- β-MoSi2, carbon-on-silicon substitution: hybrid DFT (HSE06) (remark: this charge state isn't settled) nearest-neighbor C-Si distance (charge state 0) 1.96 Å, displacement of C from the lattice site in charge state 0 0.85 Å, nearest-neighbor C-Si distance (charge state -2) 1.91 Å, displacement of C from the lattice site in charge state -2 1.20 Å, nearest-neighbor C-Si distance (charge state -4) 1.82 Å, displacement of C from the lattice site in charge state -4 1.51 Å
- FeSi-type RuSi, interstitial carbon: hybrid DFT (HSE06) nearest-neighbor C-Si distance (charge state +2) 1.98 Å, nearest-neighbor C-Si distance (charge state 0) 1.77 Å
- HfSiO4 [I41/amd], C on O's site: DD-RSH-CAM nearest-neighbor C-Si distance (charge state -1) 1.75 Å, displacement of C from the lattice site in charge state -1 0.05 Å, nearest-neighbor C-Si distance (charge state -2) 1.70 Å, displacement of C from the lattice site in charge state -2 0.05 Å